compound, case, method, remark, result
the gas-phase reaction HF + cyclo[NHSiH2NHSiH2] → NH2SiH2NHSiH2F, second reactant: a molecular model of a silazane ring of two Si; surface modeled: silicon nitride, PBE0-D3(BJ)//ωB97X-D3(BJ), not checked against measurements; a structure keeps a stray imaginary mode, "activation enthalpy at 298 K (from separated reactants, singlet path) 24.9 kJ/mol"
the gas-phase reaction TiEt4 + H2O → TiEt3(OH) + C2H6, -, r²SCAN-D4//PBE0-D3(BJ), not checked against measurements; the barrier from the reactants' complex may be much higher, "activation enthalpy at 298 K (one step, from separated reactants) -4.4 kJ/mol"
gas-phase reaction AsI3 + H2O → AsI2(OH) + HI, -, r²SCAN-D4//PBE0-D3(BJ), not checked against measurements; the barrier from the reactants' complex may be much higher, "activation enthalpy at 298 K (one step, from separated reactants) 59.1 kJ/mol"
the gas-phase reaction SnMe3(OEt) → SnMe3(OH) + C2H4, -, ωB97M-V//PBE0-D3(BJ), not checked against measurements, activation enthalpy at 298 K (one step) 254.2 kJ/mol; Gibbs energy of activation at 298 K and 1 bar (one step) 253 kJ/mol; Gibbs energy of activation at 500 K and 1 bar (one step) 251 kJ/mol; Gibbs energy of activation at 700 K and 1 bar (one step) 249 kJ/mol
gas-phase reaction SiH3I → SiH2 + HI, -, r²SCAN+rVV10//PBE0-D3(BJ), the same calculation in ωB97M-V missed its lab check on main-group barriers; the saddle lies below the separated products, activation enthalpy at 298 K (one step) 288.0 kJ/mol
gas-phase reaction Hf(OEt)4 + HF → HfF(OEt)3 + EtOH, -, CCSD(T)//PBE0-D3(BJ), not checked against measurements; the reactants first form a complex; the barrier from the reactants' complex may be much higher, "activation enthalpy at 298 K (one step, from separated reactants) -40.0 kJ/mol"
the gas-phase reaction CoCp(CO) + Si(OH)2(OSiH3)2 → CoH(OSi(OH)(OSiH3)2)Cp(CO), second reactant: a molecular model of a geminal silanol; surface modeled: silica, r²SCAN-D4//ωB97X-D3(BJ), not checked against measurements, "activation enthalpy at 298 K (from separated reactants, singlet path) 29.2 kJ/mol"
gas-phase reaction Si(NEtMe)4 + NH3 → Si(NH2)(NEtMe)3 + HNEtMe, -, ωB97M(2)//PBE0-D3(BJ), not checked against measurements; the barrier from the reactants' complex may be much higher, "activation enthalpy at 298 K (one step, from separated reactants) 166.5 kJ/mol"